First-principles data

r2SCAN run on Na3SbO4 in P2/c, #13, at 300 kelvin finished: phonon frequency below which 50% of the heat is carried for a grain size of 100 nm = 79 cm^-1, phonon frequency below which 90% of the heat is carried for a grain size of 100 nm = 392 cm^-1
PBEsol + spin-orbit coupling run on Sc3TlB in Pm-3m, #221 finished: Tc (μ* = 0.10) = 8.4 K, Tc (μ* = 0.16) = 4.7 K
r2SCAN + spin-orbit coupling run on YScN2 in P4/mmm, #123, mobile electrons (remark: The undoped crystal's own electrons and holes change the coefficient by 10 μV/K or more up to 10¹⁸ per cm³ at 600 K and up to 10¹⁹ at 900 K, and the second set's often at heavier doping and lower temperature too. Those values hang on the gap, and on giving electrons and holes the same relaxation time. r2SCAN usually makes a gap too narrow. HSE06 gives these bands a gap of 0.97 eV) finished: 300 K Seebeck coefficient when doped to 1e+18 carriers per cubic centimeter = -446 μV/K, 300 K Seebeck coefficient when doped to 1e+19 carriers per cubic centimeter = -252 μV/K, 300 K Seebeck coefficient when doped to 1e+20 carriers per cubic centimeter = -92 μV/K, 300 K Seebeck coefficient when doped to 1e+21 carriers per cubic centimeter = -24 μV/K
r2SCAN+rVV10 and r2SCAN run on K2ZnBr4 in P21, #4 (remark: signs depend on the cell's orientation) finished: piezoelectric stress constant (e14) = 0.01 C m⁻², piezoelectric stress constant (e16) = 0.01 C m⁻², piezoelectric stress constant (e21) = -0.02 C m⁻², piezoelectric stress constant (e22) = -0.41 C m⁻², piezoelectric stress constant (e23) = 0.16 C m⁻², piezoelectric stress constant (e25) = -0.01 C m⁻²